First-principles data

Formula & Symmetry & Case & Method & Remark & Result \\
\hline
silicon–argon neutral-atom pair in isolation & - & zero of energy at infinitely separated atoms, lowest electronic state obtained & scalar-relativistic Hartree-Fock & not checked against measurements & E$_{int}$ at R = 1.6 Å 7.755 eV; E$_{int}$ at R = 1.8 Å 3.852 eV; E$_{int}$ at R = 2 Å 2.035 eV; E$_{int}$ at R = 2.2 Å 1.125 eV; E$_{int}$ at R = 2.4 Å 0.636 eV; E$_{int}$ at R = 2.6 Å 0.360 eV \\
the gas-phase dissociative ionization e⁻ + C2H → CH + C⁺ + 2 e⁻ & - & parent molecule: ethynyl radical & PBE0-D3(BJ)//ωB97X-D3(BJ) & not checked against measurements & thermochemical threshold E$_{th}$(0 K) 19.24 eV \\
0°-aligned WS$_{2}$ bilayer undergoing interlayer slip from AbA-BcB to AbA-CaC stacking & - & ε$_{biaxial}$ = -4%, registry given bottom first, anions in caps & LDA & not checked against measurements; the LDA lacks long-range dispersion & interlayer binding energy E$_{b}$ 11.77 meV Å⁻² \\
interstitial Cu at the Σ5 (310)[001] symmetric tilt grain boundary in diamond-cubic Si & - & charge state 0, single solute atom in a 0.94 nm² boundary cell & r²SCAN & not checked against measurements & min E$_{seg}$ vs. interstitial solute in bulk Si (E$_{seg}$ < 0: segregation favored) -0.37 eV \\
4H-SiC & P63mc & F on C's site next to a vacancy of Si, 4H polytype, charge 0, spin 1/2, on the hexagonal site of C and the quasi-cubic site of Si, about C1 symmetry, nucleus: C with 3 Si at 1.83 Å, with the most spin & HSE06 & - & smallest-magnitude principal value of the ¹³C hyperfine tensor 59.5 MHz; ¹³C hyperfine tensor eigenvalue with the second-largest absolute value 59.7 MHz; principal ¹³C hyperfine coupling constant of largest magnitude 223 MHz; core spin-polarisation contribution to the ¹³C Fermi contact term -62.1 MHz \\
splitting of adsorbed SiClN(C(CH$_{3}$)(NCH$_{3}$))(CH$_{3}$) into surface-bound SiCl and N,N'-dimethylacetamidinate fragments on the NiSi$_{2}$(111) face terminated by silicon & - & Me-amd: N,N'-dimethylacetamidinate & RPBE//rev-vdW-DF2 & not checked against measurements & ΔE$_{r}$ (each adsorbed species calculated separately) -0.06 eV \\
wurtzite AlN with B on 8.33% of the cation sites & - & (0001) film at -3% biaxial strain, one quasi-random Al44B4N48 cell & LDA & the same calculation in r2SCAN+rVV10 missed its lab check & optical dielectric constant normal to the c-axis 4.46; ε∞ (E ∥ c) 4.77 \\
tetragonal copper dialuminide (CuAl$_{2}$) & I4/mcm & interstitial Cu, most stable open-site configuration found, dumbbells excluded & r²SCAN & - & Ω$_{rel}$ (supercell size: 96 sites) 17.0 Å³ \\